When a superlattice of alternating rutile TiO2 and SnO2 layers in the (100) orientation (alternating 3 and 3 cation planes, zero stress) is calculated with LDA (remark: not checked against measurements), the formation energy from 0.5 rutile TiO2 and 0.5 rutile SnO2 is 78.1 meV per formula unit.